Relaxed structures from a DFT study of an O vacancy near the interface of amorphous La2O3 on amorphous SiO2

They can include metastable forms and reference structures, such as a clean host or a free molecule. Learned potentials proposed many of the starting structures, and made any amorphous part.

A periodic cell (La36O123Si35, charge -2), relaxed in r2SCAN:
194
Lattice="11 0 0 0 11 0 0 0 26.0342" pbc="T T T"
Si 1.368 3.886 0.086
O 5.542 8.213 0.105
La 4.815 10.551 0.059
O 0.886 8.245 0.237
La 1.278 0.842 0.463
O 7.334 10.863 0.631
O 9.91 0.432 0.835
La 8.733 3.006 0.888
O 0.127 3.21 0.871
O 2.724 3.322 0.86
La 10.302 6.504 0.955
O 2.92 10.346 1.088
La 2.793 7.24 1.327
O 6.362 3.425 1.643
O 8.997 4.876 2.381
O 5.322 10.718 2.433
O 9.267 8.133 2.498
O 0.938 6.413 2.64
La 7.063 9.037 2.575
O 1.25 0.951 2.894
O 8.594 1.986 2.966
La 6.817 5.412 3.047
O 3.35 8.34 3.26
La 10.062 10.982 3.292
La 6.309 1.649 3.418
La 2.568 3.735 3.37
La 3.11 10.637 3.509
O 3.95 2.161 4.116
O 6.402 7.479 4.158
La 10.801 7.42 4.354
O 7.976 10.095 4.488
La 9.473 3.716 4.55
O 6.859 3.919 4.62
O 0.386 9.669 4.726
O 0.846 3.719 4.977
La 4.046 7.167 5.029
O 10.142 1.456 5.083
O 3.598 4.856 5.41
O 9.256 5.932 5.528
O 6.375 1.388 5.738
La 1.249 1.384 5.902
O 1.728 7.218 5.93
O 2.969 10.627 5.972
La 5.241 3.353 6.224
La 7.599 8.326 6.168
La 8.459 0.804 6.499
La 1.634 5.053 6.833
O 5.292 8.052 6.901
La 1.114 9.224 7.033
O 9.742 8.246 7.318
O 8.859 3.092 7.402
O 10.773 0.308 7.678
O 1.679 2.747 7.715
O 7.434 10.108 7.695
La 4.803 10.335 7.707
La 8.873 5.66 7.905
O 6.246 4.769 8.065
O 5.034 1.846 8.287
O 10.98 5.202 8.537
O 2.734 9.599 8.584
O 2.991 5.303 8.813
La 10.63 2.689 9.078
La 4.948 6.709 9.055
La 7.094 2.83 9.154
La 9.411 9.705 9.218
La 3.279 2.854 9.425
O 5.113 9.055 9.796
O 8.921 1.281 9.929
O 8.663 4.321 10.073
La 1.194 5.971 10.478
O 0.289 8.768 10.536
O 1.182 3.602 10.709
La 2.752 9.664 10.834
O 2.64 1.131 10.89
O 5.999 6.457 11.2
O 3.107 7.175 11.164
O 6.543 2.408 11.498
O 8.55 9.92 11.477
O 4.165 3.769 11.558
La 6.465 8.786 11.579
La 8.07 5.375 11.967
La 8.578 1.169 12.175
Si 5.425 3.151 12.4
O 4.891 10.463 12.383
La 2.041 2.513 12.561
O 10.737 6.221 12.647
La 10.277 8.722 12.628
La 4.285 6.066 12.806
O 0.027 1.44 13.001
O 1.57 9.634 13.113
O 8.887 3.409 13.227
O 6.039 4.395 13.211
O 4.665 2.019 13.349
O 1.974 4.961 13.258
O 8.21 7.568 13.372
Si 4.782 0.408 13.649
Si 0.614 5.591 13.854
O 5.698 7.733 13.894
O 9.521 10.686 14.049
Si 10.62 0.782 14.439
O 3.383 0.163 14.454
Si 2.079 10.183 14.519
O 6.129 0.28 14.588
Si 7.148 7.736 14.585
Si 9.476 3.507 14.709
O 10.761 4.519 14.743
O 1.005 6.82 14.917
O 0.922 0.129 15.208
O 9.98 2.057 15.285
O 3.572 6.365 15.441
O 2.525 8.909 15.449
O 7.404 9.114 15.436
O 8.304 4.074 15.707
O 7.421 6.576 15.703
Si 2.262 7.358 15.765
Si 6.747 10.505 15.871
O 5.678 4.725 16.202
Si 7.274 5.128 16.361
O 7.838 0.444 16.627
Si 4.278 5.405 16.598
O 5.521 10.246 16.909
O 3.149 4.293 16.953
O 2.116 7.274 17.386
O 1.024 2.837 17.721
O 4.534 6.389 17.862
Si 8.297 1.192 17.972
O 7.642 5.197 17.963
O 9.908 1.334 18.114
O 7.607 2.645 18.152
Si 2.397 3.552 18.177
Si 3.379 7.399 18.411
Si 5.187 9.886 18.436
O 3.924 8.898 18.491
O 3.435 2.442 18.715
Si 10.787 2.548 18.732
O 9.828 3.855 18.841
Si 8.206 3.978 18.866
O 6.487 9.179 19.139
O 4.796 0.234 19.241
O 7.8 0.402 19.274
O 1.912 4.599 19.327
Si 3.761 1.312 19.823
O 2.963 6.91 19.867
Si 7.567 10.016 20.019
O 0.368 2.195 20.214
O 9.009 9.314 20.236
O 2.406 0.547 20.269
O 7.763 4.088 20.416
Si 2.475 5.524 20.529
Si 1.1 1.046 21.11
O 4.428 2.101 21.071
O 3.711 4.703 21.132
O 0.239 8.247 21.141
O 0.027 10.853 21.238
Si 10.204 9.472 21.339
O 6.848 10.364 21.412
O 1.435 5.992 21.686
Si 4.407 3.486 21.914
Si 7.48 3.861 21.99
O 2.751 8.245 22.116
O 5.891 3.957 22.245
Si 1.272 7.548 22.18
O 1.669 1.621 22.508
O 7.978 2.406 22.524
O 9.478 9.417 22.765
O 8.144 5.027 22.87
O 4.66 9.864 22.909
Si 6.226 10.257 22.868
O 3.633 3.251 23.309
Si 3.789 8.545 23.304
O 6.276 0.68 23.629
O 4.866 7.388 23.603
O 0.758 7.797 23.684
O 7.067 9.169 23.715
Si 2.49 2.173 23.817
Si 7.477 1.759 23.948
O 8.796 7.191 24.049
Si 8.628 8.773 23.955
Si 8.146 5.725 24.336
O 8.703 0.919 24.619
O 1.4 3.03 24.672
O 2.959 8.81 24.68
O 0.814 10.388 24.659
O 3.261 1.184 24.815
O 6.628 5.967 24.92
Si 1.255 8.891 24.853
O 6.927 2.841 24.967
Si 5.333 6.964 25.131
O 9.084 9.365 25.377
O 9.007 5.013 25.456
O 4.197 5.99 25.706
Si 8.751 10.876 25.914
La 4.92 3.815 26.01
O 1.305 5.463 26.011

A periodic cell (La36O123Si35, charge -1, net moment 1 μB), relaxed in r2SCAN:
194
Lattice="11 0 0 0 11 0 0 0 26.0342" pbc="T T T"
Si 1.376 3.944 0.035
La 4.865 10.539 0.13
O 4.642 5.786 0.26
O 0.889 8.215 0.34
O 5.811 8.109 0.359
La 1.387 0.89 0.491
O 7.456 10.859 0.652
O 10.014 0.456 0.807
La 8.756 2.988 0.806
O 2.72 3.374 0.805
O 0.141 3.384 0.921
La 10.339 6.405 0.934
O 2.946 10.336 1.147
La 2.784 7.171 1.343
O 6.32 3.444 1.52
O 8.866 4.947 2.295
O 9.468 8.156 2.541
La 7.212 9.013 2.483
O 5.371 10.522 2.534
O 1.002 6.172 2.586
La 6.614 5.436 2.701
O 1.34 1.057 2.949
O 8.591 2.005 2.873
La 6.262 1.636 3.221
La 10.071 0.032 3.289
La 2.488 3.652 3.299
O 2.954 8.25 3.364
La 3.117 10.596 3.541
O 6.356 7.496 4.025
O 4.023 2.223 4.103
La 0.081 7.494 4.242
La 9.431 3.796 4.433
O 6.888 4.184 4.485
O 8.037 10.129 4.472
O 0.448 9.79 4.776
O 0.868 3.589 4.907
O 10.075 1.512 5.058
La 4.04 7.16 5.052
O 3.51 4.903 5.379
O 6.457 1.557 5.549
O 9.948 5.785 5.644
La 1.193 1.383 5.88
O 1.794 7.29 6.025
O 2.974 10.654 6.041
La 5.267 3.451 6.058
La 7.52 8.475 6.065
La 8.404 0.925 6.477
La 1.441 5.067 6.713
O 5.282 8.122 6.877
La 1.132 9.265 7.083
O 8.802 3.187 7.41
O 9.448 8.158 7.444
O 7.343 10.187 7.629
O 10.697 0.266 7.696
O 1.559 2.78 7.702
La 4.778 10.387 7.732
La 8.888 5.749 7.851
O 6.258 4.964 8.033
O 5.031 1.978 8.17
O 10.945 5.244 8.572
O 2.748 9.523 8.61
O 2.919 5.35 8.789
La 4.824 6.769 9.048
La 10.569 2.768 9.09
La 7.029 2.991 9.12
La 9.341 9.809 9.183
La 3.224 2.92 9.333
O 5.148 9.105 9.794
O 8.853 1.344 9.903
O 8.626 4.446 10.068
La 1.194 5.995 10.448
O 0.221 8.827 10.512
O 1.158 3.634 10.682
O 2.627 1.16 10.813
La 2.715 9.718 10.855
O 3.123 7.219 11.139
O 6.01 6.514 11.155
O 8.488 9.938 11.437
O 6.51 2.448 11.456
O 4.133 3.801 11.505
La 6.4 8.831 11.634
La 8.039 5.402 12.006
La 8.524 1.209 12.144
Si 5.386 3.178 12.356
O 4.825 10.477 12.423
La 2.022 2.537 12.512
O 10.698 6.273 12.617
La 10.245 8.777 12.617
La 4.255 6.085 12.799
O 0.004 1.48 12.979
O 1.53 9.686 13.094
O 8.833 3.428 13.215
O 5.999 4.424 13.17
O 1.931 4.999 13.22
O 4.636 2.051 13.315
O 8.183 7.599 13.371
Si 4.731 0.451 13.674
Si 0.572 5.631 13.826
O 5.673 7.716 13.894
O 9.473 10.733 13.999
Si 10.576 0.82 14.412
O 3.312 0.237 14.452
Si 2.031 10.225 14.511
O 6.066 0.319 14.625
Si 7.122 7.746 14.594
Si 9.43 3.535 14.698
O 10.704 4.563 14.705
O 0.971 6.856 14.89
O 0.854 0.141 15.198
O 9.938 2.086 15.264
O 3.527 6.391 15.436
O 2.5 8.942 15.411
O 7.355 9.14 15.415
O 8.251 4.087 15.694
O 7.405 6.592 15.713
Si 2.223 7.395 15.748
Si 6.684 10.511 15.894
O 5.626 4.767 16.189
Si 7.227 5.139 16.364
Si 4.223 5.435 16.605
O 7.775 0.408 16.695
O 5.447 10.218 16.906
O 3.097 4.322 16.958
O 2.071 7.337 17.368
O 0.968 2.887 17.717
O 4.463 6.411 17.878
Si 8.263 1.153 18.034
O 7.577 5.164 17.967
O 9.874 1.339 18.096
O 7.545 2.595 18.202
Si 2.369 3.545 18.175
Si 3.312 7.43 18.422
Si 5.176 9.878 18.452
O 3.401 2.392 18.633
O 3.9 8.91 18.554
Si 10.739 2.556 18.725
O 9.756 3.842 18.872
Si 8.132 3.95 18.883
O 6.509 9.168 19.089
O 4.819 0.238 19.26
O 7.858 0.352 19.369
O 1.943 4.542 19.392
Si 3.749 1.316 19.787
O 2.835 6.941 19.861
Si 7.589 9.927 20.042
O 0.342 2.182 20.191
O 2.405 0.547 20.259
O 9.031 9.209 20.275
O 7.654 4.073 20.422
Si 2.482 5.53 20.553
O 4.384 2.167 21.014
Si 1.076 1.028 21.071
O 3.817 4.818 21.11
O 0.353 8.236 21.221
O 0.019 10.822 21.177
Si 10.253 9.418 21.349
O 6.813 10.155 21.435
O 1.45 5.93 21.748
Si 4.388 3.53 21.885
Si 7.46 3.805 22
Si 1.334 7.483 22.279
O 2.884 8.025 22.307
O 5.879 3.864 22.354
O 1.599 1.596 22.491
O 8.004 2.336 22.465
O 8.154 4.98 22.847
O 9.552 9.402 22.792
Si 6.293 10.083 22.935
O 4.752 9.642 23.134
O 3.509 3.316 23.225
Si 3.864 8.336 23.543
O 6.366 0.548 23.62
Si 2.421 2.193 23.765
O 0.79 7.791 23.766
O 7.171 9.015 23.764
Si 7.57 1.641 23.886
O 8.985 7.119 24.04
O 4.862 7.155 23.989
Si 8.752 8.697 23.982
Si 8.309 5.658 24.309
O 8.805 0.821 24.56
O 1.331 3.011 24.668
O 3.281 1.268 24.758
O 0.916 10.369 24.752
O 7.048 2.735 24.91
O 2.988 8.684 24.87
O 6.877 5.936 25.044
Si 1.287 8.857 24.958
O 9.232 4.889 25.337
O 9.179 9.308 25.412
Si 5.562 6.815 25.451
La 4.905 3.401 25.783
O 1.409 5.519 25.877
Si 8.863 10.843 25.904

A periodic cell (La36O123Si35, charge +2), relaxed in r2SCAN:
194
Lattice="11 0 0 0 11 0 0 0 26.0342" pbc="T T T"
Si 1.238 3.954 0.045
La 4.833 10.485 0.06
O 4.548 5.914 0.348
O 5.806 8.2 0.261
O 0.757 8.251 0.274
La 1.278 0.854 0.398
O 7.341 10.928 0.664
O 9.916 0.455 0.829
La 8.721 2.966 0.764
O 2.644 3.512 0.799
O 0.036 3.317 0.927
La 10.117 6.503 0.872
O 2.92 10.34 1.063
La 2.543 7.124 1.227
O 5.504 3.295 1.887
O 8.644 4.998 2.171
La 7.225 8.986 2.416
O 0.736 6.148 2.495
O 5.298 10.509 2.453
O 9.508 8.322 2.667
O 1.279 1 2.786
O 8.512 2.089 2.865
La 6.453 5.281 3.082
La 2.923 3.531 3.236
La 10.08 0.083 3.271
O 2.723 8.073 3.302
La 6.324 1.383 3.438
La 2.999 10.507 3.446
O 6.32 7.542 3.979
La 9.768 3.964 4.117
La 0.283 7.563 4.205
O 7.91 10.373 4.297
O 3.725 1.81 4.353
O 4.378 5.046 4.513
O 1.277 3.658 4.84
O 7.356 4.302 4.841
O 0.643 9.945 4.796
O 10.252 1.734 4.976
La 4.097 7.498 5.145
O 10.232 5.742 5.607
La 1.364 1.523 5.743
O 6.436 1.622 5.696
O 3.47 9.861 5.832
O 1.913 7.293 6.126
La 7.569 8.571 6.051
La 5.527 3.625 6.226
La 8.571 1.081 6.434
La 1.43 5.095 6.794
O 5.519 8.034 6.984
La 1.432 9.427 7.04
O 10.66 0.127 7.592
O 8.835 3.094 7.605
O 7.495 10.325 7.574
O 1.538 2.76 7.673
La 8.846 5.566 7.716
O 9.052 7.926 7.674
La 4.974 10.488 7.701
O 6.382 4.914 8.04
O 5.122 2.035 8.243
O 2.788 10.426 8.547
O 10.98 5.216 8.573
O 3.059 5.294 8.631
La 4.939 6.716 9.09
La 9.43 9.819 9.128
La 10.632 2.795 9.214
La 7.097 2.913 9.302
La 3.222 2.795 9.363
O 5.092 9.154 9.757
O 8.948 1.33 10.023
O 8.635 4.535 10.115
O 0.311 8.671 10.438
La 1.268 6.032 10.456
O 1.236 3.674 10.708
La 2.826 9.857 10.81
O 2.645 1.206 10.986
O 3.26 7.175 11.023
O 6.226 6.612 11.1
O 8.563 9.793 11.36
O 4.229 3.801 11.454
O 6.568 2.373 11.574
La 6.405 8.892 11.667
La 8.11 5.376 12.13
La 8.569 1.132 12.248
Si 5.424 3.178 12.382
O 4.854 10.553 12.386
La 2.042 2.609 12.624
O 10.7 6.268 12.575
La 10.352 8.771 12.626
La 4.312 6.109 12.8
O 0.051 1.463 12.996
O 1.62 9.699 13.034
O 6.04 4.459 13.148
O 1.983 5.098 13.134
O 8.861 3.362 13.231
O 4.639 2.103 13.366
O 8.238 7.647 13.351
Si 4.771 0.489 13.678
Si 0.603 5.644 13.784
O 5.728 7.74 13.841
O 9.555 10.681 13.993
Si 10.646 0.785 14.433
O 3.371 0.227 14.459
Si 2.106 10.199 14.482
O 6.134 0.323 14.579
O 10.794 4.495 14.613
Si 7.171 7.769 14.582
Si 9.488 3.496 14.708
O 0.974 6.864 14.846
O 0.92 0.089 15.187
O 9.987 2.046 15.276
O 2.571 8.892 15.336
O 3.54 6.339 15.395
O 7.363 9.151 15.419
O 8.329 4.112 15.682
O 7.44 6.577 15.652
Si 2.25 7.363 15.713
Si 6.708 10.536 15.897
O 5.666 4.763 16.164
Si 7.266 5.141 16.354
Si 4.244 5.394 16.587
O 7.809 0.426 16.683
O 3.125 4.266 16.92
O 5.453 10.285 16.89
O 2.076 7.313 17.322
O 0.946 2.879 17.713
O 4.457 6.385 17.851
Si 8.258 1.175 18.039
O 7.605 5.186 17.953
O 9.867 1.342 18.143
O 7.548 2.625 18.17
Si 2.353 3.54 18.151
Si 3.315 7.425 18.382
Si 5.15 9.904 18.427
O 3.891 8.911 18.468
O 3.359 2.398 18.682
Si 10.737 2.565 18.756
O 9.75 3.849 18.917
Si 8.13 3.965 18.884
O 6.476 9.192 19.077
O 4.769 0.237 19.269
O 1.91 4.594 19.309
O 7.795 0.394 19.369
Si 3.704 1.307 19.819
O 2.839 6.968 19.833
Si 7.528 9.97 20.039
O 0.358 2.206 20.222
O 2.372 0.522 20.306
O 8.966 9.267 20.313
O 7.604 4.068 20.419
Si 2.436 5.552 20.491
Si 1.053 1.036 21.11
O 4.327 2.153 21.068
O 3.736 4.808 21.089
O 0.305 8.285 21.186
O 10.955 10.87 21.264
Si 10.199 9.453 21.368
O 6.721 10.204 21.424
O 1.385 5.948 21.675
Si 4.319 3.548 21.883
Si 7.375 3.858 21.993
Si 1.274 7.489 22.212
O 2.826 8.031 22.283
O 5.8 3.919 22.368
O 1.606 1.591 22.538
O 7.893 2.416 22.568
O 8.05 5.061 22.83
O 9.519 9.35 22.829
Si 6.217 10.089 22.917
O 4.682 9.639 23.186
O 3.463 3.379 23.264
Si 3.792 8.315 23.523
O 6.289 0.533 23.66
O 0.726 7.759 23.715
O 7.097 9.004 23.727
Si 2.401 2.233 23.791
Si 7.435 1.675 23.94
O 4.78 7.125 23.991
Si 8.664 8.7 24.001
O 8.87 7.125 24.219
Si 8.193 5.644 24.323
O 8.712 0.907 24.614
O 1.269 3.002 24.699
O 0.861 10.363 24.666
O 3.291 1.367 24.843
O 2.907 8.639 24.863
Si 1.202 8.845 24.874
O 6.85 2.678 25.05
O 6.736 5.849 25.081
O 9.118 4.828 25.317
O 9.046 9.346 25.44
Si 5.498 6.86 25.451
La 4.79 3.61 25.77
O 1.188 5.527 25.861
Si 8.751 10.883 25.915

A periodic cell (La36O123Si35, charge +1, net moment 1 μB), relaxed in r2SCAN:
194
Lattice="11 0 0 0 11 0 0 0 26.0342" pbc="T T T"
Si 1.354 3.906 0.063
La 4.872 10.486 0.052
O 4.593 5.844 0.198
O 0.876 8.209 0.312
O 5.77 8.164 0.258
La 1.327 0.858 0.459
O 7.404 10.861 0.597
O 9.968 0.431 0.813
La 8.717 2.944 0.753
O 2.735 3.379 0.818
O 0.118 3.321 0.934
La 10.28 6.431 0.877
O 2.975 10.392 1.092
La 2.716 7.121 1.322
O 6.086 3.299 1.549
O 8.762 4.968 2.197
La 7.215 8.986 2.435
O 5.359 10.571 2.427
O 0.901 6.135 2.543
O 9.478 8.242 2.569
O 8.605 2.036 2.841
La 6.553 5.307 2.793
O 1.31 0.978 2.927
La 10.047 0.025 3.287
La 2.636 3.667 3.305
La 6.349 1.521 3.406
O 2.789 8.233 3.363
La 3.121 10.61 3.486
O 4.032 2.124 4.049
O 6.33 7.46 3.982
La 9.624 3.854 4.234
La 0.172 7.536 4.215
O 7.899 10.271 4.34
O 6.992 4.057 4.548
O 0.984 3.586 4.883
O 0.356 9.816 4.877
O 10.091 1.602 5.038
La 4.021 7.207 5.036
O 3.611 4.925 5.353
O 10.045 5.765 5.606
O 6.32 1.462 5.735
La 1.198 1.421 5.849
O 3.01 10.614 5.974
O 1.825 7.32 6.083
La 7.438 8.555 6.055
La 5.333 3.497 6.177
La 8.439 1.014 6.493
La 1.462 5.077 6.74
O 5.272 8.187 6.853
La 1.297 9.368 7.085
O 8.761 3.126 7.544
O 7.372 10.281 7.628
O 10.629 0.184 7.692
O 1.525 2.767 7.719
O 8.963 7.957 7.712
La 4.849 10.542 7.704
La 8.834 5.62 7.756
O 6.283 4.959 8.009
O 5.03 2.034 8.272
O 10.948 5.231 8.569
O 2.778 9.933 8.663
O 2.94 5.38 8.777
La 4.851 6.795 9.064
La 10.578 2.808 9.187
La 9.334 9.818 9.161
La 7.027 2.987 9.257
La 3.183 2.933 9.397
O 5.177 9.141 9.787
O 8.865 1.358 10.004
O 8.598 4.546 10.11
La 1.189 6.077 10.432
O 0.14 8.573 10.483
O 1.157 3.68 10.725
O 2.633 1.223 10.93
La 2.851 9.821 10.894
O 6.16 6.584 11.094
O 3.212 7.255 11.088
O 8.515 9.823 11.396
O 4.17 3.83 11.522
O 6.53 2.439 11.559
La 6.383 8.867 11.685
La 8.057 5.361 12.128
La 8.517 1.149 12.224
Si 5.39 3.199 12.412
O 4.851 10.557 12.414
La 1.996 2.597 12.597
O 10.665 6.256 12.621
La 10.297 8.754 12.649
La 4.256 6.111 12.797
O 0.01 1.451 12.994
O 1.571 9.688 13.067
O 8.845 3.367 13.235
O 6.008 4.468 13.193
O 1.955 5.075 13.18
O 4.62 2.102 13.384
O 8.192 7.615 13.355
Si 4.751 0.493 13.702
Si 0.577 5.633 13.816
O 5.687 7.721 13.876
O 9.501 10.69 14.007
Si 10.602 0.783 14.432
O 3.343 0.219 14.469
Si 2.066 10.201 14.505
O 6.114 0.338 14.605
Si 7.136 7.752 14.593
Si 9.465 3.494 14.714
O 10.767 4.491 14.656
O 0.954 6.852 14.886
O 0.881 0.099 15.198
O 9.958 2.044 15.285
O 3.526 6.351 15.413
O 2.532 8.901 15.371
O 7.354 9.145 15.406
O 8.296 4.1 15.683
O 7.424 6.58 15.681
Si 2.231 7.365 15.74
Si 6.704 10.526 15.897
O 5.652 4.756 16.178
Si 7.25 5.135 16.361
Si 4.237 5.405 16.594
O 7.807 0.402 16.697
O 3.117 4.285 16.941
O 5.445 10.258 16.882
O 2.079 7.317 17.353
O 0.967 2.876 17.73
O 4.471 6.394 17.855
Si 8.276 1.157 18.043
O 7.608 5.17 17.956
O 9.886 1.331 18.134
O 7.563 2.604 18.177
Si 2.376 3.53 18.17
Si 3.327 7.421 18.402
Si 5.178 9.884 18.425
O 3.91 8.904 18.505
O 3.399 2.379 18.649
Si 10.753 2.55 18.761
O 9.763 3.833 18.916
Si 8.142 3.951 18.881
O 6.521 9.171 19.037
O 4.82 0.225 19.263
O 7.836 0.37 19.377
O 1.954 4.551 19.366
Si 3.752 1.3 19.796
O 2.861 6.944 19.849
Si 7.583 9.925 20.011
O 0.373 2.182 20.224
O 2.416 0.524 20.28
O 9.03 9.224 20.251
O 7.616 4.072 20.408
Si 2.491 5.532 20.529
O 4.383 2.152 21.031
Si 1.093 1.012 21.094
O 3.816 4.81 21.101
O 0.335 8.228 21.193
O 0.02 10.821 21.207
Si 10.245 9.416 21.329
O 6.789 10.111 21.403
O 1.459 5.93 21.726
Si 4.379 3.526 21.879
Si 7.435 3.82 21.985
Si 1.323 7.481 22.241
O 2.861 8.061 22.27
O 5.861 3.868 22.382
O 1.637 1.55 22.528
O 7.989 2.365 22.48
O 8.125 5.008 22.825
O 9.541 9.366 22.776
Si 6.291 10.055 22.903
O 3.5 3.33 23.234
O 4.743 9.649 23.151
Si 3.848 8.332 23.498
O 6.381 0.515 23.597
O 0.79 7.772 23.741
O 7.157 8.977 23.738
Si 2.449 2.18 23.784
Si 7.542 1.641 23.872
O 4.852 7.138 23.909
Si 8.738 8.679 23.967
O 8.977 7.103 24.113
Si 8.282 5.641 24.3
O 8.798 0.866 24.571
O 1.341 2.962 24.703
O 0.931 10.354 24.725
O 3.354 1.308 24.808
O 6.961 2.69 24.925
O 2.995 8.655 24.856
Si 1.289 8.836 24.922
O 6.833 5.904 25.039
O 9.189 4.84 25.32
Si 5.538 6.848 25.379
O 9.155 9.313 25.394
La 4.881 3.562 25.703
O 1.361 5.482 25.89
Si 8.829 10.843 25.88

A periodic cell (La36O123Si35), relaxed in r2SCAN:
194
Lattice="11 0 0 0 11 0 0 0 26.0342" pbc="T T T"
La 4.836 10.475 0.022
Si 1.321 3.874 0.091
O 5.626 8.136 0.149
O 0.888 8.195 0.273
La 1.29 0.821 0.47
O 7.354 10.852 0.614
O 9.929 0.414 0.817
La 8.664 2.96 0.781
O 0.085 3.255 0.94
O 2.701 3.358 0.854
La 10.272 6.446 0.877
O 2.96 10.345 1.083
La 2.744 7.087 1.299
O 6.237 3.305 1.626
O 8.819 4.959 2.218
La 7.168 8.929 2.423
O 5.348 10.519 2.441
O 0.878 6.11 2.557
O 9.469 8.288 2.585
O 1.271 0.86 2.926
O 8.631 1.997 2.869
La 6.674 5.252 3.056
La 2.753 3.732 3.317
La 10.025 10.97 3.285
La 6.382 1.448 3.448
O 2.725 8.221 3.391
La 3.125 10.566 3.466
O 4.089 2.139 4.061
O 6.444 7.444 4.101
La 9.786 3.815 4.166
La 0.203 7.522 4.224
O 7.854 10.284 4.297
O 7.084 3.87 4.731
O 1.069 3.565 4.888
La 4.041 7.194 5.012
O 0.29 9.784 4.967
O 10.126 1.598 5.053
O 3.668 4.927 5.429
O 10.107 5.699 5.612
O 6.208 1.279 5.824
La 1.232 1.399 5.828
O 3.015 10.586 5.948
O 1.843 7.314 6.115
La 7.467 8.575 6.063
La 5.311 3.403 6.225
La 8.427 1.049 6.468
La 1.497 5.06 6.753
O 5.307 8.197 6.863
La 1.319 9.365 7.097
O 8.763 3.078 7.623
O 10.623 0.245 7.744
O 1.582 2.74 7.713
La 8.857 5.583 7.729
O 8.977 7.926 7.726
O 7.447 10.31 7.672
La 4.887 10.568 7.653
O 6.281 4.932 8.041
O 5.055 2.017 8.332
O 10.959 5.182 8.568
O 2.793 10.047 8.655
O 2.947 5.361 8.814
La 4.874 6.775 9.036
La 10.615 2.729 9.162
La 9.346 9.829 9.152
La 7.047 2.997 9.309
La 3.197 2.906 9.423
O 5.176 9.121 9.781
O 8.896 1.367 10.075
O 8.584 4.591 10.134
La 1.196 6.045 10.425
O 0.192 8.576 10.485
O 1.162 3.655 10.737
La 2.862 9.811 10.87
O 2.638 1.216 10.974
O 6.153 6.577 11.106
O 3.21 7.254 11.081
O 8.536 9.812 11.399
O 4.186 3.822 11.543
O 6.543 2.426 11.609
La 6.392 8.867 11.658
La 8.066 5.365 12.144
La 8.524 1.131 12.26
Si 5.398 3.196 12.445
O 4.866 10.563 12.4
La 1.994 2.596 12.612
O 10.666 6.251 12.64
La 10.322 8.75 12.634
La 4.27 6.12 12.772
O 0.022 1.425 13.011
O 1.594 9.671 13.08
O 8.871 3.362 13.243
O 6.014 4.468 13.222
O 1.971 5.083 13.169
O 4.619 2.098 13.412
O 8.203 7.631 13.352
Si 4.764 0.484 13.696
Si 0.595 5.627 13.818
O 5.693 7.742 13.87
O 9.528 10.659 14.041
Si 10.624 0.761 14.45
O 3.378 0.184 14.488
Si 2.09 10.182 14.515
O 6.142 0.327 14.583
Si 7.143 7.762 14.582
Si 9.496 3.482 14.716
O 10.812 4.463 14.657
O 0.971 6.832 14.902
O 0.913 0.09 15.214
O 9.977 2.031 15.296
O 3.549 6.332 15.409
O 2.546 8.88 15.39
O 7.362 9.138 15.427
O 8.338 4.109 15.685
O 7.428 6.575 15.658
Si 2.253 7.341 15.746
Si 6.723 10.534 15.887
O 5.684 4.733 16.18
Si 7.277 5.137 16.351
Si 4.269 5.388 16.585
O 7.833 0.425 16.661
O 3.148 4.27 16.942
O 5.467 10.294 16.884
O 2.107 7.277 17.361
O 0.995 2.857 17.73
O 4.516 6.386 17.837
O 7.644 5.199 17.945
Si 8.289 1.185 18.008
O 9.899 1.334 18.135
O 7.594 2.64 18.132
Si 2.392 3.536 18.175
Si 3.367 7.401 18.395
Si 5.175 9.896 18.416
O 3.921 8.896 18.468
O 3.413 2.403 18.693
Si 10.773 2.551 18.759
O 9.798 3.847 18.888
Si 8.177 3.973 18.862
O 6.51 9.188 19.048
O 4.794 0.221 19.262
O 7.8 0.411 19.327
O 1.939 4.583 19.335
Si 3.741 1.296 19.822
O 2.94 6.922 19.85
Si 7.566 9.981 19.996
O 0.372 2.191 20.231
O 9.012 9.287 20.225
O 2.394 0.523 20.279
O 7.663 4.075 20.39
Si 2.488 5.529 20.525
Si 1.089 1.024 21.116
O 4.379 2.111 21.072
O 3.755 4.745 21.128
O 0.261 8.236 21.158
O 0.007 10.84 21.241
Si 10.205 9.447 21.331
O 6.797 10.219 21.387
O 1.442 5.969 21.69
Si 4.376 3.493 21.915
Si 7.446 3.838 21.969
Si 1.279 7.519 22.197
O 2.777 8.182 22.166
O 5.868 3.889 22.316
O 1.652 1.57 22.534
O 7.995 2.392 22.49
O 8.121 5.028 22.813
O 9.478 9.379 22.762
Si 6.234 10.173 22.866
O 4.67 9.793 23.013
O 3.55 3.286 23.295
Si 3.807 8.455 23.361
O 6.31 0.622 23.577
O 4.884 7.298 23.667
O 0.761 7.774 23.705
O 7.082 9.109 23.737
Si 2.462 2.161 23.823
Si 7.5 1.705 23.889
Si 8.648 8.727 23.957
O 8.832 7.148 24.089
Si 8.181 5.669 24.296
O 8.727 0.888 24.592
O 1.341 2.949 24.719
O 2.979 8.712 24.747
O 0.872 10.35 24.707
O 3.309 1.238 24.839
O 6.93 2.767 24.928
Si 1.273 8.839 24.886
O 6.686 5.89 24.951
Si 5.395 6.883 25.18
O 9.082 4.909 25.353
O 9.098 9.329 25.385
O 4.279 5.9 25.795
La 4.893 3.668 25.881
O 1.28 5.448 25.919
Si 8.776 10.852 25.892
